DFT results

formula	symmetry	theory	density of states within about 0.2 eV of the Fermi energy [states/eV per atom]	mean magnitude of the group velocity on the Fermi surface [10⁵ m/s]	energy difference ΔE with respect to the R-3m phase [meV atom⁻¹]
MgGe2	P6/mmm	DFT-PBEsol	0.407	11.23	81.79